{"compound": "wurtzite BeO", "space_group": "P63mc", "system": "Li on Be's site next to a vacancy of O, charge -1, atom: Be with 3 O at 1.66 to 1.69 Å, 1.6 Å from the defect", "method": "HSE06 ΔSCF on r²SCAN geometries", "remark": "such values missed their lab check, which had only other elements", "EB(Be 1s) − EB(Be 1s, perfect crystal) [eV]": -1.28}